hexagonal GaAg₃ [P6̄m2], on the lattice of AuAg3 by GGA-PBEsol (remark: doubtful) → average electron speed at the Fermi level 11.32 10⁵ m/s
rhombohedral Ba₂LaNbO₆ [R3̄] by GGA-PBEsol → total (electronic + ionic) dielectric constant 72.3; vs experimental value: BaLa0.5Nb0.5O3 (alloy): static permittivity 45 (ceramic, microwave frequency)
orthorhombic HfSiC₂ [Pmc2₁] by r²SCAN → direction-averaged hole mass mh (harmonic mean) 0.444 m0
cubic Al₃Y [Pm3̄m], on the lattice of Mg3Y by rev-vdW-DF2 (remark: without LO-TO splitting) → maximum zone-center phonon frequency (no LO-TO splitting) 176 cm^-1
hexagonal HfPdGa [P6̄m2] by GGA-PBEsol → lowest zone-center optical phonon frequency (negative if imaginary) 95.34 cm^-1
cubic WRu₃ [Pm3̄m] by TM → density of states within about 0.2 eV of the Fermi energy 0.882 states/eV per atom, average electron speed at the Fermi level 4.904 10⁵ m/s
orthorhombic Al₄As₃Sb [Pmm2], at 1.5 GPa by r²SCAN → maximum first-shell bond length around antimony 2.623 Å, volume strain εV -2.030 %
Mo3V [Cmcm] by r²SCAN → electron-phonon resistivity at 300 K 5.6 uOhm cm
monoclinic Ru₄CoNi₅ [P2/m] by PBEsol+SOC → net magnetic moment μ 0.39 μB per atom
Cs2CaI4 [I4/mmm], -0.8% biaxial strain in the (001) plane by DD-r2SCANH → computed Eg^dir 6.441 eV
CaIn2O4 [P21/m] by LDA (remark: doubtful: it includes the strain energy of another functional's geometry) → E_f -2.27 eV per atom
RhPtAl2 [Cmmm] by MACE-MPA-0 (machine-learned potential) → lowest zone-center optical phonon frequency (negative if imaginary) 54.47 cm^-1
hexagonal Ti₂InN [P6₃/mmc] by r²SCAN → electron-phonon resistivity at 300 K 34.2 uOhm cm
IrRhZnGa [F-43m], +3% biaxial strain in the (110) plane, other dimensions held by r2SCAN+SOC → density of states within about 0.2 eV of the Fermi energy 0.268 states/eV per atom, average electron speed at the Fermi level 8.291 10⁵ m/s, strain-induced change in total energy 35.38 meV per atom, average in-plane stress (tensile positive) 12.85 GPa
trigonal KLiPdCl₆ [P312], -2.4% biaxial strain in the (11-20) plane by AM05 → computed VBM–CBM gap 1.45 eV
rhombohedral IrB₄ [R3̄m], on the lattice of NiB4 by HSE06 → computed VBM–CBM gap 0.00 eV